Simulation summary

compound & system & functional & remark & core-level O 1s binding-energy shift (relative to its element's mean in the defect-free film) [eV] \\
\hline
InGaZnO$_4$ with an amorphous structure & O atom (neighbours Ga at 1.83 Å (which has 4 O), In at 2.18 Å (6 O), In at 2.21 Å (6 O); 3.71 Å from the defect) at an O vacancy holding one H (charge -1; as H on metal; the missing O was bonded to 1 In and 2 Ga; nearest metals Ga at 1.5 Å, Zn at 1.6 Å, Zn at 2.3 Å, Ga at 2.5 Å and Ga at 3.0 Å) & HSE06 ΔSCF on r2SCAN geometries & not checked against measurements; a learned potential made the glass; metals trap two of the electrons, and in HSE06 such forms are almost never as stable as charge +1; without the cell's charged background, about 0.2 eV higher per unit of positive charge & -0.09 \\